crystal	space group	method	mean spins with what they induce (Fe) [μB]
triclinic LaFeO2(O2)	P-1	r2SCAN+U	3